Relaxed structures from a DFT study of these cases:
- a 2-atom Ni cluster on monolayer MoTe2
- a single Ni adatom on monolayer MoTe2
- a 3-atom Ni cluster on monolayer MoTe2
- a 4-atom Ni cluster on monolayer MoTe2
- a 5-atom Ni cluster on monolayer MoTe2
- a 6-atom Ni cluster on monolayer MoTe2

They can include metastable forms and reference structures, such as a clean host or a free molecule. Learned potentials proposed many of the starting structures, and made any amorphous part.

A slab (Mo16Ni5Te32, net moment 2 μB), relaxed in PBEsol:
53
Lattice="13.9651 0 0 6.9826 12.0942 0 0 0 21.7983" pbc="T T F"
Te 7.009 4.035 1.817
Te 8.706 1.02 1.881
Te 12.244 1.023 1.903
Te 10.483 4.035 1.918
Te 13.946 4.053 1.86
Te 5.229 7.031 1.88
Te 8.726 7.028 1.868
Te 15.704 7.039 1.892
Te 10.498 9.993 1.912
Te 6.974 10.101 1.852
Te 17.435 10.072 1.886
Te 3.492 3.988 2.041
Te 12.242 7.077 1.971
Te 13.926 10.083 1.97
Te 1.777 1.014 2.053
Te 5.186 1.004 2.107
Mo 10.466 0.021 3.673
Mo 8.701 3.046 3.703
Mo 12.249 3.052 3.722
Mo 6.999 6.007 3.679
Mo 13.994 6.016 3.736
Mo 10.451 6.057 3.714
Mo 17.445 6.095 3.716
Mo 8.651 9.027 3.672
Mo 15.707 9.032 3.707
Mo 5.257 9.069 3.661
Mo 20.909 12.046 3.732
Mo 7.064 0.008 3.754
Mo 15.531 3.131 3.805
Mo 5.444 3.17 3.796
Mo 12.227 9.052 3.807
Mo 10.422 11.867 3.81
Ni 3.513 1.934 4.607
Te 8.813 1.045 5.522
Te 12.172 1.006 5.503
Te 10.463 4.026 5.5
Te 8.689 7.028 5.501
Te 5.262 7.072 5.476
Te 15.715 7.066 5.543
Te 6.934 10.038 5.519
Te 17.485 10.074 5.463
Te 7.105 4.126 5.62
Te 13.874 4.082 5.637
Te 3.502 4.176 5.614
Te 12.223 6.921 5.575
Te 10.305 9.885 5.583
Te 14.102 10.134 5.611
Te 1.484 1.042 5.718
Te 5.56 1.122 5.75
Ni 3.519 0.015 6.531
Ni 12.255 9.046 6.665
Ni 12.584 11.3 7.324
Ni 10.704 10.258 8.035

A slab (Mo16Ni5Te32, net moment 2 μB), relaxed in rev-vdW-DF2:
53
Lattice="14.1524 0 0 7.0762 12.2564 0 0 0 22.0907" pbc="T T F"
Te 8.825 1.03 1.929
Te 7.103 4.089 1.866
Te 14.132 4.107 1.908
Te 5.297 7.128 1.926
Te 8.842 7.122 1.91
Te 15.917 7.133 1.939
Te 7.064 10.238 1.897
Te 17.672 10.21 1.933
Te 12.408 1.035 1.951
Te 10.623 4.088 1.961
Te 12.406 7.169 2.011
Te 10.637 10.133 1.953
Te 14.119 10.218 2.013
Te 1.797 1.025 2.095
Te 5.266 1.017 2.143
Te 3.536 4.051 2.081
Mo 10.608 0.022 3.728
Mo 7.091 6.091 3.729
Mo 8.767 9.148 3.716
Mo 5.327 9.191 3.716
Mo 7.153 0.006 3.807
Mo 8.821 3.084 3.753
Mo 12.41 3.091 3.773
Mo 5.505 3.208 3.842
Mo 10.592 6.138 3.762
Mo 14.179 6.099 3.786
Mo 17.68 6.176 3.771
Mo 15.921 9.154 3.757
Mo 21.192 12.21 3.786
Mo 15.745 3.168 3.855
Mo 12.392 9.172 3.852
Mo 10.57 12.039 3.857
Ni 3.555 1.967 4.643
Te 5.332 7.167 5.536
Te 17.718 10.21 5.522
Te 12.339 1.021 5.562
Te 8.927 1.056 5.58
Te 10.602 4.081 5.557
Te 12.385 7.021 5.635
Te 8.807 7.124 5.554
Te 15.924 7.161 5.599
Te 10.452 10.024 5.624
Te 7.031 10.174 5.575
Te 14.064 4.135 5.687
Te 3.547 4.229 5.68
Te 7.192 4.176 5.666
Te 14.285 10.264 5.665
Te 1.52 1.05 5.787
Te 5.615 1.129 5.808
Ni 10.648 12.25 6.618
Ni 12.413 9.176 6.733
Ni 12.749 11.443 7.428
Ni 10.866 10.389 8.155

A slab (Mo16Ni5Te32), relaxed in PBEsol:
53
Lattice="13.9651 0 0 6.9826 12.0942 0 0 0 21.7983" pbc="T T F"
Te 1.742 1.01 1.872
Te 8.732 1.01 1.872
Te 12.22 0.998 1.902
Te 3.492 4.008 1.869
Te 6.982 4.008 1.869
Te 10.466 4.036 1.903
Te 13.974 4.036 1.903
Te 12.22 7.05 1.871
Te 5.237 7.055 1.888
Te 8.749 7.067 1.871
Te 15.691 7.067 1.871
Te 7.003 10.091 1.87
Te 17.436 10.091 1.871
Te 5.237 0.966 2.131
Te 10.51 10.099 2.13
Te 13.929 10.099 2.13
Mo 0.017 0 3.705
Mo 10.457 0 3.705
Mo 1.757 3.009 3.705
Mo 8.717 3.009 3.705
Mo 12.22 3.022 3.693
Mo 5.237 3.139 3.732
Mo 7.023 6.023 3.663
Mo 17.416 6.023 3.663
Mo 10.483 6.063 3.705
Mo 13.957 6.063 3.705
Mo 8.63 9.015 3.733
Mo 15.809 9.015 3.733
Mo 19.202 9.118 3.663
Mo 12.22 8.839 3.849
Mo 3.291 0.114 3.85
Mo 7.183 0.114 3.85
Ni 12.22 11.082 4.716
Te 5.237 7.055 5.422
Te 12.22 1.006 5.488
Te 10.472 4.032 5.486
Te 13.967 4.032 5.486
Te 3.454 4.088 5.518
Te 7.02 4.088 5.517
Te 8.699 6.995 5.516
Te 15.74 6.995 5.516
Te 6.915 10.083 5.517
Te 17.524 10.084 5.517
Te 1.523 1.137 5.667
Te 8.951 1.137 5.667
Te 5.237 1.307 5.718
Te 12.22 6.797 5.668
Te 10.213 9.929 5.724
Te 14.226 9.929 5.724
Ni 3.433 0.035 6.585
Ni 7.041 0.035 6.585
Ni 12.22 9 6.581
Ni 12.22 11.088 7.545

A slab (Mo16Ni5Te32), relaxed in rev-vdW-DF2:
53
Lattice="14.1524 0 0 7.0762 12.2564 0 0 0 22.0907" pbc="T T F"
Te 1.761 1.025 1.916
Te 8.853 1.025 1.916
Te 12.383 1.013 1.948
Te 3.536 4.066 1.915
Te 7.078 4.066 1.915
Te 5.307 7.149 1.935
Te 12.383 7.139 1.914
Te 8.863 7.158 1.914
Te 15.904 7.158 1.914
Te 7.093 10.226 1.917
Te 17.674 10.226 1.917
Te 10.605 4.091 1.95
Te 14.161 4.091 1.951
Te 5.307 0.985 2.169
Te 10.644 10.23 2.166
Te 14.123 10.23 2.166
Mo 12.383 3.064 3.745
Mo 7.117 6.106 3.716
Mo 17.65 6.106 3.717
Mo 19.46 9.236 3.716
Mo 0.016 0.002 3.758
Mo 10.598 0.002 3.758
Mo 1.78 3.049 3.758
Mo 8.834 3.049 3.758
Mo 5.307 3.181 3.779
Mo 10.62 6.146 3.758
Mo 14.147 6.146 3.758
Mo 8.746 9.13 3.779
Mo 16.021 9.13 3.779
Mo 3.341 0.111 3.895
Mo 7.273 0.111 3.895
Mo 12.383 8.966 3.891
Ni 12.383 11.227 4.742
Te 12.383 1.022 5.548
Te 10.613 4.087 5.545
Te 14.153 4.087 5.545
Te 5.307 7.15 5.481
Te 3.504 4.14 5.573
Te 7.111 4.14 5.574
Te 8.815 7.091 5.575
Te 15.951 7.091 5.575
Te 7.011 10.216 5.571
Te 17.756 10.216 5.571
Te 1.564 1.141 5.726
Te 9.05 1.141 5.726
Te 12.384 6.916 5.725
Te 5.307 1.317 5.769
Te 10.351 10.067 5.776
Te 14.416 10.067 5.776
Ni 3.506 0.02 6.664
Ni 7.109 0.02 6.665
Ni 12.384 9.165 6.655
Ni 12.383 11.235 7.714

A slab (Mo16Ni6Te32, net moment 2 μB), relaxed in r2SCAN+rVV10:
54
Lattice="14.1584 0 0 7.0792 12.2615 0 0 0 22.1" pbc="T T F"
Te 8.844 1.028 1.944
Te 7.095 4.081 1.898
Te 14.152 4.108 1.938
Te 5.286 7.135 1.948
Te 8.842 7.105 1.896
Te 7.047 10.25 1.924
Te 12.424 1.031 1.972
Te 10.635 4.083 1.971
Te 15.924 7.143 1.969
Te 12.413 7.17 2.01
Te 10.638 10.14 1.952
Te 14.138 10.228 2.012
Te 17.671 10.21 1.957
Te 1.794 1.031 2.114
Te 3.538 4.052 2.099
Te 5.269 1.012 2.173
Mo 10.625 0.019 3.734
Mo 7.096 6.101 3.721
Mo 10.596 6.141 3.748
Mo 8.764 9.123 3.681
Mo 5.308 9.193 3.727
Mo 8.834 3.081 3.751
Mo 12.421 3.087 3.774
Mo 14.177 6.108 3.787
Mo 17.684 6.168 3.781
Mo 12.413 9.184 3.816
Mo 15.915 9.17 3.772
Mo 21.208 12.232 3.8
Mo 14.255 12.259 3.803
Mo 5.482 3.201 3.86
Mo 15.776 3.163 3.868
Mo 10.556 12.055 3.85
Ni 3.561 1.938 4.704
Te 10.614 4.091 5.536
Te 8.816 7.129 5.527
Te 5.33 7.16 5.524
Te 17.712 10.217 5.521
Te 12.35 1.024 5.557
Te 8.945 1.056 5.565
Te 7.2 4.187 5.637
Te 12.38 7.049 5.613
Te 15.923 7.164 5.588
Te 10.432 10.021 5.565
Te 7.045 10.166 5.564
Te 14.07 4.146 5.665
Te 3.546 4.221 5.68
Te 14.261 10.271 5.667
Te 1.51 1.056 5.85
Te 5.671 1.143 5.809
Ni 3.649 0.047 6.573
Ni 12.343 9.214 6.68
Ni 8.795 11.085 7.063
Ni 12.824 11.45 7.361
Ni 10.877 10.514 8.143

A slab (Mo16Ni6Te32, net moment 2 μB), relaxed in r2SCAN+rVV10:
54
Lattice="14.1584 0 0 7.0792 12.2615 0 0 0 22.1" pbc="T T F"
Te 3.604 4.115 1.934
Te 10.554 4.116 1.933
Te 12.333 7.182 1.913
Te 15.985 7.182 1.913
Te 7.079 10.137 1.876
Te 1.896 0.97 2.003
Te 5.321 1.039 1.992
Te 8.835 1.039 1.991
Te 12.261 0.972 2.003
Te 7.079 4.07 2.022
Te 14.158 4.239 1.986
Te 5.311 7.143 1.996
Te 8.848 7.144 1.997
Te 10.604 10.226 1.973
Te 14.159 10.241 1.992
Te 17.714 10.226 1.973
Ni 14.159 2.053 2.982
Mo 14.159 6.35 3.716
Mo 12.354 9.173 3.742
Mo 15.963 9.173 3.742
Mo 7.079 0.049 3.793
Mo 5.281 3.059 3.809
Mo 8.878 3.06 3.809
Mo 2.008 3.18 3.829
Mo 12.152 3.182 3.828
Mo 7.079 6.127 3.788
Mo 10.636 6.117 3.785
Mo 17.682 6.118 3.785
Mo 5.349 9.208 3.767
Mo 8.811 9.21 3.767
Mo 7.078 11.974 3.789
Mo 10.713 12.226 3.816
Mo 17.602 12.227 3.815
Ni 14.159 1.979 5.233
Te 14.159 4.384 5.466
Te 14.159 10.207 5.514
Te 5.339 1.028 5.624
Te 8.819 1.029 5.624
Te 7.079 4.084 5.573
Te 5.312 7.17 5.558
Te 8.847 7.17 5.557
Te 12.372 7.204 5.578
Te 15.946 7.204 5.578
Te 10.644 10.156 5.569
Te 17.674 10.157 5.568
Te 7.079 10.101 5.673
Te 1.924 0.717 5.831
Te 12.234 0.719 5.827
Te 3.705 4.192 5.751
Te 10.453 4.192 5.75
Ni 1.775 3.047 6.584
Ni 12.384 3.048 6.582
Ni 14.157 1.813 7.607
Ni 14.158 4.086 7.927

A slab (Mo16Ni6Te32), relaxed in r2SCAN+rVV10:
54
Lattice="14.1584 0 0 7.0792 12.2615 0 0 0 22.1" pbc="T T F"
Te 7.082 10.172 1.81
Te 10.582 10.161 1.806
Te 8.845 1.049 1.873
Te 5.303 1.064 1.917
Te 3.582 4.128 1.877
Te 5.309 7.132 1.907
Te 12.36 7.115 1.889
Te 15.922 7.129 1.868
Te 14.099 10.225 1.91
Te 17.718 10.226 1.903
Te 12.368 1.075 1.984
Te 7.058 4.069 1.974
Te 10.62 4.072 1.975
Te 14.101 4.08 2.014
Te 8.842 7.196 2.027
Te 1.793 1.032 2.413
Mo 15.917 9.163 3.641
Mo 10.547 0.025 3.696
Mo 7.097 0.056 3.675
Mo 8.845 3.033 3.745
Mo 7.035 6.114 3.745
Mo 14.153 6.205 3.707
Mo 17.675 6.15 3.712
Mo 12.286 9.143 3.673
Mo 5.369 9.174 3.682
Mo 10.872 11.989 3.739
Mo 5.272 3.097 3.808
Mo 16.039 3.43 3.802
Mo 10.657 6.115 3.756
Mo 8.83 9.344 3.78
Mo 21.032 11.979 3.75
Mo 12.297 3.09 3.867
Ni 14.497 1.832 4.691
Ni 3.087 1.661 4.982
Ni 8.84 11.96 5.33
Te 14.133 10.205 5.402
Te 17.664 10.171 5.427
Te 8.818 0.999 5.534
Te 7.091 4.09 5.549
Te 5.291 7.183 5.513
Te 8.832 7.197 5.488
Te 12.382 7.192 5.53
Te 15.929 7.211 5.502
Te 5.426 0.985 5.601
Te 10.469 4.151 5.636
Te 12.245 0.806 5.655
Te 3.694 4.248 5.735
Te 14.098 4.346 5.704
Te 7.026 10.124 5.686
Te 10.661 10.132 5.662
Ni 1.737 2.967 6.447
Ni 12.359 2.982 6.6
Ni 14.183 1.438 7.012
Te 2.279 0.859 7.568

A slab (Mo16Ni6Te32, net moment 2 μB), relaxed in r2SCAN+rVV10:
54
Lattice="14.1584 0 0 7.0792 12.2615 0 0 0 22.1" pbc="T T F"
Te 7.267 4.217 1.701
Te 15.767 7.33 1.689
Te 5.15 0.94 1.941
Te 8.82 1.074 1.911
Te 10.645 4.107 1.891
Te 5.319 7.219 1.897
Te 8.869 7.185 1.923
Te 12.342 7.18 1.912
Te 10.539 10.126 1.86
Te 7.041 10.2 1.923
Te 14.079 10.265 1.922
Te 17.669 10.269 1.924
Te 12.371 1.031 1.975
Te 1.706 0.974 2.107
Te 3.704 4.225 2.071
Te 14.263 4.104 2.196
Mo 5.801 3.013 3.55
Mo 17.433 6.589 3.61
Mo 7.036 0.049 3.688
Mo 10.56 0.041 3.723
Mo 8.831 3.145 3.685
Mo 7.158 6.144 3.717
Mo 10.612 6.12 3.729
Mo 14.16 6.367 3.732
Mo 12.285 9.201 3.723
Mo 15.882 9.216 3.679
Mo 19.435 9.213 3.71
Mo 12.257 3.088 3.772
Mo 8.819 9.19 3.758
Mo 10.529 11.936 3.804
Mo 21.126 12.121 3.806
Mo 3.356 2.311 3.94
Ni 14.879 2.395 3.942
Ni 16.135 4.51 3.903
Ni 4.952 5.071 4.376
Te 5.242 0.939 5.546
Te 8.788 1.083 5.489
Te 14.084 4.214 5.525
Te 8.853 7.147 5.537
Te 12.337 7.186 5.542
Te 14.113 10.265 5.466
Te 17.637 10.252 5.487
Te 12.303 1.018 5.564
Te 10.55 4.109 5.569
Te 5.256 7.205 5.585
Te 6.995 10.114 5.591
Te 1.692 0.74 5.714
Te 7.09 4.16 5.669
Te 15.798 7.314 5.684
Te 10.579 10.05 5.662
Ni 4.616 3.341 5.942
Ni 3.2 5.328 5.931
Ni 2.191 3.194 5.954
Te 3.397 3.943 8.017

A slab (Mo16Ni6Te32, net moment 2 μB), relaxed in PBEsol:
54
Lattice="13.9651 0 0 6.9826 12.0942 0 0 0 21.7983" pbc="T T F"
Te 7.001 4.025 1.824
Te 8.723 7.01 1.837
Te 8.717 1.018 1.875
Te 12.255 1.021 1.907
Te 10.492 4.031 1.914
Te 13.959 4.052 1.87
Te 5.217 7.033 1.881
Te 15.704 7.044 1.898
Te 10.496 9.993 1.908
Te 6.957 10.112 1.861
Te 17.425 10.068 1.888
Te 3.49 3.991 2.039
Te 12.247 7.074 1.958
Te 13.935 10.092 1.955
Te 1.777 1.016 2.059
Te 5.186 0.996 2.122
Mo 8.64 8.995 3.639
Mo 10.476 0.017 3.672
Mo 8.71 3.041 3.697
Mo 12.255 3.047 3.724
Mo 7.001 6.013 3.667
Mo 13.989 6.02 3.735
Mo 10.449 6.061 3.701
Mo 17.441 6.091 3.721
Mo 15.693 9.041 3.714
Mo 5.236 9.066 3.666
Mo 20.913 12.065 3.745
Mo 7.084 0.005 3.752
Mo 15.551 3.126 3.813
Mo 5.422 3.167 3.803
Mo 12.248 9.055 3.785
Mo 10.406 11.873 3.811
Ni 3.511 1.908 4.679
Te 8.832 1.047 5.522
Te 12.171 1.009 5.511
Te 10.467 4.032 5.493
Te 8.69 7.027 5.494
Te 5.26 7.062 5.475
Te 15.706 7.07 5.545
Te 10.288 9.87 5.538
Te 6.937 10.024 5.517
Te 17.469 10.076 5.469
Te 7.107 4.132 5.605
Te 13.878 4.088 5.633
Te 3.5 4.18 5.626
Te 12.218 6.93 5.573
Te 14.083 10.142 5.623
Te 1.462 1.045 5.801
Te 5.62 1.143 5.767
Ni 3.594 0.052 6.546
Ni 12.2 9.069 6.657
Ni 8.641 10.93 7.031
Ni 12.656 11.311 7.325
Ni 10.714 10.349 8.075

A slab (Mo16Ni6Te32, net moment 2 μB), relaxed in rev-vdW-DF2:
54
Lattice="14.1524 0 0 7.0762 12.2564 0 0 0 22.0907" pbc="T T F"
Te 8.835 1.029 1.925
Te 7.094 4.078 1.873
Te 14.146 4.106 1.917
Te 5.288 7.13 1.927
Te 8.838 7.102 1.877
Te 15.915 7.139 1.945
Te 10.634 10.132 1.944
Te 7.048 10.245 1.905
Te 17.662 10.205 1.934
Te 12.416 1.033 1.954
Te 10.631 4.082 1.956
Te 12.411 7.167 1.997
Te 14.128 10.227 2
Te 1.793 1.032 2.1
Te 3.537 4.05 2.079
Te 5.262 1.01 2.162
Mo 10.617 0.018 3.728
Mo 8.828 3.081 3.749
Mo 7.095 6.094 3.718
Mo 10.59 6.141 3.746
Mo 8.758 9.115 3.682
Mo 5.304 9.188 3.72
Mo 7.173 0.004 3.807
Mo 12.418 3.086 3.774
Mo 14.175 6.103 3.786
Mo 17.676 6.17 3.774
Mo 12.412 9.176 3.828
Mo 15.907 9.162 3.766
Mo 21.196 12.228 3.798
Mo 5.487 3.206 3.853
Mo 15.766 3.167 3.864
Mo 10.546 12.043 3.855
Ni 3.554 1.934 4.721
Te 10.608 4.089 5.55
Te 8.811 7.122 5.545
Te 5.329 7.157 5.533
Te 17.703 10.21 5.53
Te 12.339 1.021 5.569
Te 8.945 1.057 5.581
Te 12.377 7.033 5.628
Te 15.919 7.163 5.601
Te 10.435 10.012 5.579
Te 7.036 10.16 5.571
Te 14.067 4.141 5.684
Te 3.548 4.231 5.69
Te 7.196 4.184 5.657
Te 14.262 10.273 5.679
Te 5.681 1.157 5.834
Te 1.493 1.055 5.868
Ni 3.643 0.041 6.633
Ni 12.356 9.196 6.73
Ni 8.767 11.063 7.114
Ni 12.817 11.459 7.425
Ni 10.862 10.488 8.188

A slab (Mo16Ni6Te32, net moment 2 μB), relaxed in PBEsol:
54
Lattice="13.9651 0 0 6.9826 12.0942 0 0 0 21.7983" pbc="T T F"
Te 6.983 9.994 1.81
Te 1.886 0.952 1.943
Te 5.254 1.027 1.919
Te 8.712 1.027 1.92
Te 12.079 0.951 1.943
Te 3.549 4.059 1.869
Te 10.417 4.059 1.87
Te 5.235 7.043 1.937
Te 8.73 7.043 1.937
Te 12.164 7.085 1.852
Te 15.766 7.085 1.851
Te 10.457 10.081 1.907
Te 13.965 10.101 1.931
Te 17.473 10.081 1.908
Te 6.983 4.016 1.954
Te 13.966 4.206 1.963
Ni 13.965 2.022 2.919
Mo 6.982 0.052 3.735
Mo 5.208 3.017 3.75
Mo 6.982 6.04 3.734
Mo 10.498 6.033 3.734
Mo 17.432 6.034 3.734
Mo 13.965 6.295 3.679
Mo 12.184 9.047 3.689
Mo 15.746 9.047 3.689
Mo 5.278 9.083 3.714
Mo 8.687 9.084 3.714
Mo 6.982 11.797 3.74
Mo 8.757 3.018 3.75
Mo 1.999 3.13 3.791
Mo 11.965 3.129 3.792
Mo 10.582 12.054 3.756
Mo 17.349 12.055 3.757
Ni 13.964 1.978 5.16
Te 13.965 4.354 5.449
Te 6.982 4.025 5.526
Te 5.239 7.072 5.513
Te 8.726 7.072 5.513
Te 12.194 7.117 5.55
Te 10.499 10.014 5.526
Te 17.432 10.014 5.526
Te 13.965 10.072 5.468
Te 5.268 1.018 5.578
Te 8.697 1.018 5.578
Te 15.736 7.117 5.55
Te 6.983 9.953 5.639
Te 3.675 4.143 5.71
Te 10.29 4.144 5.711
Te 1.893 0.686 5.758
Te 12.072 0.685 5.761
Ni 1.769 2.997 6.562
Ni 12.195 2.997 6.563
Ni 13.965 1.735 7.526
Ni 13.965 4.003 7.856

A slab (Mo16Ni6Te32, net moment 2 μB), relaxed in rev-vdW-DF2:
54
Lattice="14.1524 0 0 7.0762 12.2564 0 0 0 22.0907" pbc="T T F"
Te 3.595 4.112 1.918
Te 10.558 4.112 1.918
Te 12.329 7.178 1.895
Te 15.975 7.179 1.895
Te 7.076 10.135 1.861
Te 10.598 10.216 1.949
Te 1.9 0.969 1.992
Te 5.323 1.042 1.962
Te 8.829 1.042 1.962
Te 12.253 0.968 1.992
Te 7.076 4.071 1.999
Te 14.153 4.245 1.999
Te 5.307 7.139 1.982
Te 8.846 7.139 1.982
Te 14.153 10.235 1.973
Te 17.707 10.216 1.95
Ni 14.152 2.048 3.006
Mo 14.152 6.367 3.722
Mo 12.346 9.168 3.736
Mo 15.958 9.168 3.737
Mo 7.076 0.053 3.781
Mo 5.279 3.059 3.802
Mo 8.873 3.059 3.802
Mo 2.02 3.173 3.845
Mo 12.132 3.173 3.846
Mo 7.076 6.122 3.785
Mo 10.637 6.115 3.785
Mo 17.668 6.115 3.784
Mo 5.347 9.205 3.767
Mo 8.805 9.205 3.767
Mo 7.076 11.96 3.8
Mo 10.724 12.216 3.802
Mo 17.581 12.216 3.802
Ni 14.152 1.995 5.269
Te 14.152 4.4 5.505
Te 14.152 10.208 5.52
Te 5.341 1.028 5.632
Te 8.812 1.029 5.632
Te 7.076 4.08 5.584
Te 5.309 7.166 5.57
Te 8.844 7.166 5.57
Te 12.362 7.21 5.6
Te 15.943 7.21 5.6
Te 10.642 10.151 5.581
Te 17.663 10.151 5.581
Te 7.076 10.087 5.697
Te 1.932 0.71 5.819
Te 12.22 0.71 5.821
Te 3.716 4.195 5.768
Te 10.436 4.195 5.768
Ni 1.791 3.043 6.65
Ni 12.361 3.043 6.651
Ni 14.153 1.808 7.67
Ni 14.152 4.095 7.953

A slab (Mo16Ni6Te32, net moment 2 μB), relaxed in r2SCAN+rVV10:
54
Lattice="14.1584 0 0 7.0792 12.2615 0 0 0 22.1" pbc="T T F"
Te 8.829 1.032 1.948
Te 12.394 1.038 1.94
Te 7.102 4.1 1.91
Te 14.13 4.103 1.934
Te 5.311 7.133 1.944
Te 7.097 10.215 1.939
Te 10.619 10.186 1.936
Te 10.622 4.083 1.978
Te 15.922 7.14 1.951
Te 8.848 7.158 1.978
Te 12.399 7.158 1.985
Te 14.143 10.222 1.954
Te 17.689 10.213 1.966
Te 5.272 1.018 2.146
Te 3.519 4.059 2.141
Te 1.788 1.031 2.163
Mo 10.618 0.038 3.729
Mo 5.343 9.178 3.728
Mo 8.825 3.082 3.761
Mo 12.401 3.067 3.775
Mo 7.082 6.102 3.759
Mo 10.62 6.131 3.762
Mo 14.174 6.117 3.773
Mo 17.692 6.223 3.78
Mo 8.856 9.206 3.775
Mo 12.386 9.215 3.774
Mo 15.889 9.174 3.751
Mo 14.232 12.211 3.786
Mo 21.135 12.201 3.774
Mo 5.507 3.182 3.86
Mo 15.735 3.179 3.872
Mo 10.617 12.035 3.878
Ni 3.486 2.014 4.679
Te 10.606 4.088 5.546
Te 8.842 7.14 5.546
Te 12.395 7.153 5.544
Te 17.7 10.218 5.492
Te 8.906 1.026 5.556
Te 12.327 1.022 5.568
Te 5.341 7.2 5.554
Te 15.911 7.18 5.58
Te 7.048 10.165 5.569
Te 14.174 10.187 5.582
Te 5.563 1.048 5.701
Te 7.206 4.162 5.662
Te 13.992 4.191 5.708
Te 3.687 4.302 5.7
Te 10.626 10.012 5.708
Te 1.501 0.869 5.75
Ni 15.937 3.095 6.616
Ni 10.651 12.244 6.608
Ni 3.684 3.42 8.026
Ni 4.751 1.493 8.065
Ni 2.48 1.421 8.18

A slab (Mo16Ni6Te32, net moment 2 μB), relaxed in r2SCAN+rVV10:
54
Lattice="14.1584 0 0 7.0792 12.2615 0 0 0 22.1" pbc="T T F"
Te 1.77 0.968 1.938
Te 5.295 1.001 1.943
Te 12.404 1.001 1.944
Te 7.09 4.111 1.943
Te 10.608 4.111 1.944
Te 5.356 7.179 1.938
Te 12.342 7.18 1.938
Te 14.133 10.216 1.943
Te 17.724 10.215 1.943
Te 8.849 1.022 1.957
Te 3.64 4.029 2.035
Te 14.058 4.029 2.034
Te 8.849 7.152 1.989
Te 15.929 7.268 2.034
Te 7.079 10.218 1.989
Te 10.619 10.218 1.99
Ni 15.928 5.109 3.105
Mo 8.849 3.101 3.733
Mo 14.128 12.244 3.733
Mo 17.728 12.244 3.733
Mo 0.011 0.01 3.78
Mo 3.529 0.011 3.78
Mo 5.434 2.994 3.771
Mo 12.265 2.994 3.771
Mo 7.065 6.135 3.78
Mo 10.633 6.136 3.78
Mo 5.306 9.181 3.78
Mo 8.849 9.196 3.777
Mo 12.393 9.181 3.78
Mo 15.928 9.339 3.77
Mo 1.769 2.801 3.859
Mo 3.768 6.263 3.859
Mo 13.93 6.263 3.859
Ni 15.928 5.109 5.384
Te 8.849 1.022 5.492
Te 5.345 0.967 5.572
Te 12.354 0.967 5.572
Te 7.144 4.084 5.572
Te 10.553 4.085 5.572
Te 8.849 7.149 5.557
Te 7.076 10.22 5.557
Te 10.622 10.22 5.557
Te 14.129 10.276 5.572
Te 17.728 10.276 5.572
Te 1.77 0.784 5.735
Te 5.515 7.271 5.734
Te 12.183 7.271 5.735
Te 3.838 3.915 5.757
Te 13.86 3.915 5.757
Te 15.928 7.497 5.756
Ni 1.77 3.004 6.626
Ni 3.593 6.162 6.626
Ni 14.105 6.161 6.626
Ni 15.928 5.109 7.743

A slab (Mo16Ni6Te32, net moment 2 μB), relaxed in PBEsol:
54
Lattice="13.9651 0 0 6.9826 12.0942 0 0 0 21.7983" pbc="T T F"
Te 8.704 1.023 1.871
Te 12.228 1.032 1.862
Te 6.995 4.039 1.856
Te 10.48 4.028 1.916
Te 13.949 4.039 1.878
Te 5.238 7.026 1.87
Te 15.703 7.032 1.882
Te 8.729 7.062 1.915
Te 12.231 7.061 1.929
Te 7.008 10.074 1.863
Te 10.472 10.06 1.878
Te 13.941 10.083 1.882
Te 17.441 10.069 1.89
Te 1.769 1.022 2.133
Te 5.19 1.007 2.097
Te 3.467 3.991 2.098
Mo 10.473 0.041 3.654
Mo 8.705 3.036 3.704
Mo 12.237 3.025 3.723
Mo 6.982 6.021 3.704
Mo 10.473 6.047 3.71
Mo 13.985 6.028 3.723
Mo 17.453 6.144 3.724
Mo 5.271 9.048 3.654
Mo 15.662 9.043 3.684
Mo 8.739 9.083 3.722
Mo 12.213 9.098 3.723
Mo 14.047 12.042 3.725
Mo 20.82 12.022 3.71
Mo 5.428 3.134 3.825
Mo 15.52 3.144 3.847
Mo 10.483 11.869 3.846
Ni 3.413 1.97 4.732
Te 17.456 10.078 5.424
Te 8.798 1.008 5.505
Te 12.141 1.004 5.519
Te 10.46 4.031 5.501
Te 8.721 7.043 5.502
Te 5.272 7.116 5.505
Te 12.225 7.059 5.499
Te 15.695 7.086 5.534
Te 6.941 10.013 5.518
Te 13.984 10.049 5.534
Te 7.12 4.111 5.621
Te 1.409 0.813 5.741
Te 5.551 1.057 5.685
Te 13.784 4.145 5.68
Te 3.69 4.278 5.684
Te 10.482 9.865 5.679
Ni 3.521 0.023 6.544
Ni 1.778 3.037 6.545
Ni 4.684 1.433 7.985
Ni 3.582 3.338 7.99
Ni 2.4 1.39 8.16

A slab (Mo16Ni6Te32, net moment 2 μB), relaxed in rev-vdW-DF2:
54
Lattice="14.1524 0 0 7.0762 12.2564 0 0 0 22.0907" pbc="T T F"
Te 8.821 1.036 1.917
Te 12.385 1.045 1.905
Te 7.091 4.094 1.902
Te 14.136 4.095 1.924
Te 5.307 7.121 1.916
Te 15.912 7.129 1.931
Te 7.097 10.202 1.903
Te 10.614 10.192 1.922
Te 14.129 10.217 1.933
Te 17.674 10.204 1.938
Te 10.62 4.084 1.96
Te 8.847 7.155 1.961
Te 12.396 7.156 1.975
Te 5.266 1.02 2.138
Te 3.516 4.051 2.138
Te 1.786 1.03 2.162
Mo 10.61 0.042 3.708
Mo 5.342 9.168 3.708
Mo 15.874 9.165 3.74
Mo 8.825 3.077 3.756
Mo 12.399 3.067 3.771
Mo 7.076 6.104 3.756
Mo 10.615 6.128 3.762
Mo 14.171 6.109 3.778
Mo 17.687 6.225 3.777
Mo 8.855 9.207 3.771
Mo 12.374 9.216 3.778
Mo 14.235 12.208 3.778
Mo 21.101 12.18 3.75
Mo 5.498 3.174 3.874
Mo 15.735 3.178 3.891
Mo 10.62 12.035 3.891
Ni 3.472 2.001 4.756
Te 17.691 10.214 5.485
Te 8.913 1.023 5.565
Te 12.31 1.017 5.57
Te 10.604 4.085 5.56
Te 8.839 7.141 5.558
Te 5.341 7.207 5.564
Te 12.388 7.151 5.56
Te 15.906 7.179 5.594
Te 7.035 10.152 5.572
Te 14.17 10.187 5.593
Te 5.613 1.068 5.749
Te 7.213 4.165 5.675
Te 13.986 4.188 5.733
Te 3.726 4.324 5.743
Te 10.62 10.016 5.734
Te 1.442 0.839 5.77
Ni 3.558 0.041 6.619
Ni 1.814 3.066 6.628
Ni 4.745 1.397 8.124
Ni 3.652 3.336 8.076
Ni 2.438 1.388 8.28
